* cubic scandium oxide, N_O–F_O center, charge -1, C1 symmetry: PBEsol at r2SCAN's lattice interatomic distance d_N–Sc from the defect N, averaged over 3 adjacent Sc atoms 2.064 angstrom, interatomic distance d_F–Sc from the defect F, averaged over 2 adjacent Sc atoms 2.149 angstrom